First-principles data

Formula; Space group; Case; Theory; Remark; Result
VTa₂CN₂; Amm2, orthorhombic; -; PET-OMat-S (machine-learned potential); -; V/N 11.2 Å3/atom
Pb₂KCsI₆; P4/mmm, tetragonal; -; MACE-MPA-0 (machine-learned potential); -; V/N 52.3 Å3/atom
WNbS₂Te₂; -; isolated sheet, both in-plane lattice constants changed by +1%; rVV10; -; near-Fermi-level density of states (DOS, window half-width ≈ 0.2 eV) 0.652 states/eV per atom
LaBa₂SbO₆; R3̄, rhombohedral; (0001) plane strained biaxially by +2%; LDA; -; V/N 15.8 Å3/atom
GeO₂; Fm3̄m, cubic; -; LDA; doubtful; near-Fermi-level density of states (DOS, window half-width ≈ 0.2 eV) 0.018 states/eV per atom
AlBN₂; R3m, rhombohedral; 10 GPa; PBEsol; -; ε(0) 9.5
TiSiO4; Cmmm; +0.5% biaxial strain in the (001) plane; PBE; without LO-TO splitting; highest optical phonon frequency at Γ 818 cm-1
MnSeO₄; Cmcm, orthorhombic; -; rev-vdW-DF2; -; E_f -1.01 eV/atom